Calculated properties

c-elemental silicon, As_Si-C_i, N↑ − N↓ equivalent to 0 μB at q = +1 and 1 μB at q = 0, higher-lying local minimum at q = 0 / HISS (remark: such values missed their lab check) / vertical emission energy for radiative electron capture at charge state +1 0.38 eV / vertical photoionization energy for electron emission from charge state 0 0.60 eV / Eem for hole capture at q = 0 (vertical, if radiative) 0.82 eV / vertical hole photoionization energy of the defect in charge state +1 1.04 eV